{"compound": "LiNaI₆O₁₆", "space_group": "P4̄, No. 81", "system": "at 5 GPa", "method": "HSE06+D3(BJ)", "calculated lowest direct bandgap [eV]": 3.991}
{"compound": "AlGa₃P₄", "space_group": "P4̄m2, No. 115", "method": "GW (G₀W₀@PBEsol)", "calculated lowest direct bandgap [eV]": 2.134}